Crystal, Symmetry, System, Theory, Work function Φ [eV]
orthorhombic WCoBe, "Imma, no. 74", (121) surface plane, r2SCAN meta-GGA, 4.66
trigonal TiMnRu2Si2, "P-3m1, no. 164", "(0001) surface plane, spin-paired calculation", DFT (PBEsol), 4.67
HfSb, P213, (100) surface, r2SCAN meta-GGA, 4.05
NbMn2 Laves phase, -, (10-10) surface plane, r2SCAN meta-GGA, 4.02
rhombohedral ZrTa4Mn5, "R-3m, no. 166", "(11-20) surface plane, spin-paired calculation", r2SCAN meta-GGA, 4.58
cubic Mg3Co2, "P4132, no. 213", (211) surface plane, r2SCAN meta-GGA, 3.54
tetragonal Mg2NiRh5B2, "P4/mbm, no. 127", (311) surface plane, r2SCAN meta-GGA, 4.41
Ta5Re2Os8Al5, I4/mmm, (116) surface, r2SCAN meta-GGA, 4.56
Sc3N, P6322, (0001) surface, r2SCAN meta-GGA, 3.88
Sn2Ge, C2/m, (211) surface, r2SCAN meta-GGA, 4.63
rhombohedral LiCoNi4Ga2, "R-3m, no. 166", (0001) surface plane, DFT (PBEsol), 3.11
tetragonal Cr3Mn2, "I4/mmm, no. 139", (114) surface plane, r²SCAN+rVV10, 3.88
orthorhombic Fe6CoRh5, "Immm, no. 71", (112) surface plane, r2SCAN meta-GGA, 4.36
orthorhombic W2MnB4, "Immm, no. 71", (112) surface plane, r2SCAN meta-GGA, 4.76
orthorhombic WMn2B4, "Immm, no. 71", (114) surface plane, r2SCAN meta-GGA, 4.40
orthorhombic HfZn3, "Cmcm, no. 63", (021) surface plane, r2SCAN meta-GGA, 4.67